Simulation summary

r2SCAN+rVV10 run on Rb₂Co₂NiS₄ in Fmmm finished: largest on-site spin moment = 1.013 Bohr magnetons